## InSbS3 [No. 8]
DFT-LDA results
average volume per atom: 22.5 A^3/atom

## TiTa [P4/nmm]
EAM (force field) results
average volume per atom: 17.9 A^3/atom